SrAlH5 in Pbcm | r2SCAN | average second-order on-site IFC of Sr atoms 77 N/m | average second-order on-site IFC of Al atoms 243 N/m | average second-order on-site IFC of H atoms 73 N/m
orthorhombic BiRh$_{3}$O$_{6}$ in Cmmm, #65, at T = 300 K | r2SCAN | cubic anharmonicity of the forces at classical thermal amplitudes as a percentage of the harmonic term 12 | percentage of the inverse lifetime of heat-carrying phonons due to four-phonon collisions 10 | percentage contribution of tunneling to thermal conductivity 1
monoclinic Sr$_{7}$Os$_{4}$O$_{19}$ in C2/m, #12, at T = 600 K | r2SCAN | lattice thermal conductivity along the a axis within a single 100 nm grain 0.90 W/(m·K) | lattice contribution to the thermal conductivity along b within one grain of size 100 nm 1.3 W/(m·K) | intragranular κ$_{lat}$ along the c axis (grain size 100 nm) 1.1 W/(m·K)
tetragonal CuZn$_{2}$InSe$_{4}$ in I$\bar{4}$2m, #121 | r2SCAN (remark: signs depend on the cell's orientation) | r63 Pockels coefficient -2.57 pm/V | r41 Pockels coefficient -2.02 pm/V
rhombohedral Cu$_{3}$TaSe$_{3}$S in R3m, #160 | HSE06 | electronic dielectric constant 5.78 | n 2.41 | birefringence 0.025 | reflectance in the transparent region below the gap 0.170 | electronic dipole polarizability 26.1 Å³ per formula unit
antifluorite magnesium methanide, electrons in the conduction band | r2SCAN+SOC (remark: The undoped crystal's own electrons and holes change the coefficient by 10 μV/K or more up to 10¹⁸ per cm³ at 900 K, and the second set's often at heavier doping and lower temperature too. Those values hang on the gap, and on giving electrons and holes the same relaxation time. r2SCAN usually makes a gap too narrow. HSE06 gives these bands a gap of 1.39 eV) | thermopower at 300 K for a doping level of 1e+18 cm⁻³ -426 μV K⁻¹ | thermopower at 300 K for a doping level of 1e+19 cm⁻³ -234 μV K⁻¹ | thermopower at 300 K for a doping level of 1e+20 cm⁻³ -80 μV K⁻¹
monoclinic La$_{3}$BiO$_{3}$ in C2/m, #12 | r2SCAN | static relative permittivity 28.7
B2 lead monosulfide, electrons in the conduction band | HSE06+SOC | thermopower at 900 K for a doping level of 1e+18 cm⁻³ 84 μV K⁻¹ | thermopower at 900 K for a doping level of 1e+19 cm⁻³ 84 μV K⁻¹ | thermopower at 900 K for a doping level of 1e+20 cm⁻³ 81 μV K⁻¹ | thermopower at 900 K for a doping level of 1e+21 cm⁻³ 9 μV K⁻¹